Computed values

Crystal  Space group  lab value  Method  Remark  Formation energy from the elements [eV per atom]
Rb2TeO4  I-42m  -  SCAN+rVV10  -  -1.5
Cs2TiSe3  Cmcm  -  DFT (r2SCAN)  -  -1.5
Al4N2PAs  P3m1  -  hybrid DFT (HSE06)  doubtful: it includes the strain energy of another functional's geometry  -0.7
MgSnPBi  I212121  -  PET-OMAD-S (machine-learned potential)  -  -0.1
LiScIrAs  F-43m  -  MACE-MPA-0 (machine-learned potential)  -  -0.7
Li3AlGa2O6  P-31m  -  DFT (r2SCAN)  -  -2.4
CrB2  R-3m  CrB2 (P6/mmm): formation enthalpy -30 kcal/mol (298 K)  BEEF-vdW  -  -0.4
VCu3  Pm-3m  -  RPA@PBEsol  doubtful: it includes the strain energy of another functional's geometry  0.2
WPt2Ni  I4/mmm  -  AM05  -  -0.3
CsCd4As3  P4/mmm  -  DFT-PBEsol  -  -0.2
SrBeAsH  P3m1  -  PBEsol+D3(BJ)  -  -0.8
ordered TiSi0.5Ge0.5O4  I-4m2  -  r2SCAN+D3(BJ)-ATM  -  -2.8
SrZrSe2  P6_3/mmc  -  DFT-PBEsol  -  -1.5
CaAg2S2  I4_1/amd  -  hybrid DFT (HSE06)  -  -1.0
ordered BiSbS1.5Te1.5  R-3m  -  optB88-vdW  doubtful: it includes the strain energy of another functional's geometry  -0.3
In2Al2GaN4As  Imm2  -  hybrid DFT (HSE06)  doubtful: it includes the strain energy of another functional's geometry  -0.4
SrGa2H2  P-3m1  -  optB88-vdW  -  -0.5
HfMgAl2  P4/mmm  -  DFT-PBEsol  -  -0.3
LuScCu4O8  I-4  -  MACE-MPA-0 (machine-learned potential)  -  -1.8
Pb2HfNbO6  R3m  -  hybrid DFT (HSE06)  -  -2.2
ordered K0.5Na0.5GeH3  Pm  -  PET-MAD-S 1.6 (machine-learned potential)  doubtful: it relaxed to a cell whose proportions differ from the given one's by over 8%  -0.1
MgZnSn  F-43m  -  hybrid DFT (HSE06)  doubtful: it includes the strain energy of another functional's geometry  -0.1
Zr2TiRh3  P4/mmm  -  SCAN+rVV10  doubtful: it includes the strain energy of another functional's geometry  -0.9
ordered CsCl0.25Br0.75  Pm-3m  -  PET-MAD-S 1.6 (machine-learned potential)  -  -2.2
FeAuNi  I4mm  -  DFT-PBEsol  -  0.1
delafossite CuAlO2  R-3m  -  WC  doubtful: it includes the strain energy of another functional's geometry  -2.1
Ni2CuSn  I4/mmm  -  vdW-DF-cx  doubtful: it includes the strain energy of another functional's geometry  -0.1
LiHfRhSi  F-43m  -  DFT (LDA)  -  -0.8
CoNiW2Sb4  P-3m1  -  DFT (LDA)  -  0.2
ordered HfSe2I1.5Br0.5  P1  -  r2SCAN+D3(BJ)  -  -1.2
Ga4Al3Sb4As3  R3m  -  MS-B86bl  doubtful: it includes the strain energy of another functional's geometry  -0.3
KLiMgSe2  I-4m2  -  DFT (r2SCAN)  -  -1.5